| formula | space group | system | method | remark | ΔE_sub [eV] |
|---|---|---|---|---|---|
| PbF₂ | Fm3̄m | Sb substituting for Pb (Sb_{Pb}), 1/8 substitution | DFT (PBE) | doubtful: it includes the strain energy of another functional's geometry | 2.72 |
| Mo₂Se₃Te | P3m1 | As substituting for Se (As_{Se}) (site 1 of 3), -3% (0001) epitaxial strain, dopant fraction 1/12 | vdW-DF-C09 | doubtful: it includes the strain energy of another functional's geometry | 1.52 |
| chalcopyrite BeSnAs₂ | - | Si substituting for Sn (Si_{Sn}), 1/8 substitution | DFT (PBEsol) | - | 0.04 |
| Li₉Al₄ | P1̄ | Si substituting for Al (Si_{Al}) (site 2 of 2), 1/8 substitution | DFT (PBE) | - | -0.29 |
| MgCdSSe | P3m1 | In substituting for Cd (In_{Cd}), 1/9 substitution | DFT (PBE) | doubtful: it includes the strain energy of another functional's geometry | 0.89 |
| MgZnO2 | P4/mmm | Li substituting for Zn, under -1.5% of biaxial strain in the (001) plane, 1 in 8 | DFT-LDA | doubtful: it includes the strain energy of another functional's geometry | -0.36 |
| GeSi₂N₄ | Cc | Se substituting for N (Se_{N}) (site 2 of 4), 1/16 substitution | DFT (PBE) | doubtful | 4.97 |
| GaAl3As3Bi | R3m | Sn substituting for Ga, 1 in 4 | PET-OMAD-S (machine-learned potential) | - | 0.79 |
| Cd₂GeSiO₆ | R3 | Bi substituting for Si (Bi_{Si}), 1/4 substitution | r2SCAN meta-GGA | - | 6.67 |
| wurtzite InN | P63mc | O substituting for N, 1 in 18 | DFT-LDA | doubtful: it includes the strain energy of another functional's geometry | -2.19 |
| SnGe | P3m1 | Bi substituting for Ge (Bi_{Ge}) (next to 4 Ge), 1/12 substitution | DFT (PBE) | - | 0.25 |
| cubic Laves phase CaPt₂ | - | In substituting for Pt (In_{Pt}), 1/16 substitution | r2SCAN+rVV10 | doubtful: it includes the strain energy of another functional's geometry | 0.41 |
| CdZnSiO₄ | I2₁2₁2₁ | P substituting for O (P_{O}) (site 2 of 2), 1/16 substitution | SevenNet-0+D3(BJ) (machine-learned potential) | - | 4.50 |
| ZrTiCoSi₂ | I4̄m2 | Hf substituting for Zr (Hf_{Zr}), 1/5 substitution | revPBE | doubtful: it includes the strain energy of another functional's geometry | 0.31 |
| InGa₅N₆ | R3 | C substituting for N (C_{N}) (site 2 of 4), 1/12 substitution | PBE+D3(BJ) | doubtful: it includes the strain energy of another functional's geometry | 3.28 |
| W2Mo2S3Se5 | P3m1 | V substituting for Mo (site 1 of 2), 1 in 6 | DFT-LDA | doubtful: it includes the strain energy of another functional's geometry | -0.09 |
| rutile VO₂ | P4₂/mnm | Ge substituting for vanadium (Ge_{V}), 1/8 substitution | DFT (PBEsol) | - | 2.39 |
| AlGa₃P₄ | P4̄3m | Cd substituting for Al (Cd_{Al}), 1/4 substitution | WC | doubtful: it includes the strain energy of another functional's geometry | 1.87 |
| eta2-AlCu | C2/m | Si substituting for Al (Si_{Al}) (next to 5 Al and 6 Cu), 1/15 substitution | r2SCAN meta-GGA | doubtful: it includes the strain energy of another functional's geometry | 0.90 |
| InGa₃Al₂N₆ | P4̄m2 | Pb substituting for In (Pb_{In}), 1/4 substitution | PBE+D3 | doubtful: it includes the strain energy of another functional's geometry | 2.40 |
| PbSi₅ | P3m1 | Al substituting for Pb (Al_{Pb}), 1/4 substitution | DFT-LDA | doubtful: it includes the strain energy of another functional's geometry | -1.02 |
| Si₂GeSn | P3m1 | As substituting for Ge (As_{Ge}) (next to 1 Si and 3 Sn), 1/8 substitution | DFT-LDA | - | 0.12 |
| TaNbAl₆ | C2/m | In substituting for Al (In_{Al}) (next to 8 Al, 2 Nb and 2 Ta), 1/36 substitution | SevenNet-0 (machine-learned potential) | - | 1.02 |
| Hf₄C₃N | R3̄m | P substituting for C (P_{C}) (site 2 of 2), 1/12 substitution | DFT (PBE) | doubtful: it includes the strain energy of another functional's geometry | 1.21 |